First-principles data

We ran GAM on tetragonal AuIn3P2Te2 (P-4m2, no. 115) (remark: without LO-TO splitting) and found that its highest optical phonon frequency at Γ is 281 cm^-1.